{"formula": "NiGaSn", "sg": "I4mm", "xc": "DFT (PBEsol)", "mean density of states in a window of roughly ±0.2 eV centred on E_F [states/eV per atom]": 0.588, "average v_F [10⁵ m/s]": 6.841}
{"formula": "RuNi", "sg": "Pm-3m", "xc": "WC", "remark": "doubtful: it includes the strain energy of another functional's geometry", "energy per atom referenced to the P3m1 structure [meV atom⁻¹]": 123.5}